{"compound": "ordered Cs₀.₂₅Na₀.₇₅I", "space_group": "#221", "method": "PET-OMAD-S (machine-learned potential)", "remark": "doubtful: the cell and its end members may not have kept one structure", "NaI–CsI mixing energy (Fm3̄m endmembers as reference) [meV atom⁻¹]": 101.4}
{"compound": "ordered Cs₀.₇₅Na₀.₂₅I", "space_group": "#221", "method": "MS2", "remark": "doubtful: it includes the strain energy of another functional's geometry", "NaI–CsI mixing energy (Fm3̄m endmembers as reference) [meV atom⁻¹]": 78.77}